DFT results

[r2SCAN-D4//ωB97X-D3(BJ)] gaseous ClF4, name: chlorine tetrafluoride (remark: not checked against measurements): vertical IE = 12.44 eV, first adiabatic ionization energy = 11.31 eV, vertical electron affinity (VEA) = 3.41 eV, AEA = 5.09 eV, anion VDE = 6.08 eV
[PBE0-D3(BJ)//ωB97X-D3(BJ)] gaseous SBr, name: sulfur monobromide (remark: not checked against measurements): vertical IE = 9.40 eV, vertical electron affinity (VEA) = 2.28 eV, AEA = 2.39 eV, anion VDE = 2.49 eV
[B2GP-PLYP-D3(BJ)//ωB97X-D3(BJ)] gaseous RuCp(dmpd), name: (cyclopentadienyl)(2,4-dimethylpentadienyl)ruthenium (remark: not checked against measurements): vertical IE = 7.23 eV, first adiabatic ionization energy = 6.77 eV
[ωB97M-V//ωB97X-D3(BJ)] gaseous ReO3, name: rhenium trioxide (remark: unsure, as CCSD(T) disagrees): vertical IE = 11.32 eV
[CCSD(T)//ωB97X-D3(BJ)] gaseous GeHI3, name: triiodogermane: vertical IE = 9.46 eV
[B2GP-PLYP-D3(BJ)//ωB97X-D3(BJ)] gaseous SCl, name: sulfur monochloride (remark: not checked against measurements): vertical IE = 9.61 eV, vertical electron affinity (VEA) = 2.24 eV, anion VDE = 2.52 eV
[B2GP-PLYP-D3(BJ)//ωB97X-D3(BJ)] gaseous MoOCl(OtBu), name: (tert-butoxo)chlorooxomolybdenum (remark: not checked against measurements): vertical IE = 8.05 eV, first adiabatic ionization energy = 7.62 eV, vertical electron affinity (VEA) = 1.28 eV, AEA = 1.46 eV, anion VDE = 1.60 eV
[B2GP-PLYP-D3(BJ)//ωB97X-D3(BJ)] gaseous Hf(OiPr)3, name: triisopropoxohafnium (remark: not checked against measurements): vertical IE = 5.95 eV, first adiabatic ionization energy = 5.62 eV, vertical electron affinity (VEA) = 0.31 eV, AEA = 0.35 eV, anion VDE = 0.42 eV
[ωB97M-V//ωB97X-D3(BJ)] gaseous Zn(MeCp)2, name: bis(methylcyclopentadienyl)zinc (remark: not checked against measurements): vertical IE = 7.44 eV, first adiabatic ionization energy = 7.11 eV, adiabatic EA (anion rearranges during geometry optimization) = 0.36 eV, vertical detachment energy of the rearranged anion = 1.81 eV
[r2SCAN-D4//ωB97X-D3(BJ)] gaseous SnH2I2, name: dihydridodiiodotin (remark: not checked against measurements): vertical IE = 9.12 eV, first adiabatic ionization energy = 8.97 eV, AEA = 1.94 eV
[PBE0-D3(BJ)//ωB97X-D3(BJ)] gaseous RuOCl3, name: trichlorooxoruthenium (remark: not checked against measurements): vertical IE = 9.87 eV, first adiabatic ionization energy = 9.67 eV, vertical electron affinity (VEA) = 3.36 eV, AEA = 3.73 eV, anion VDE = 3.93 eV
[B2GP-PLYP-D3(BJ)//ωB97X-D3(BJ)] gaseous GeF2Cl2, name: dichlorodifluorogermane: vertical IE = 12.65 eV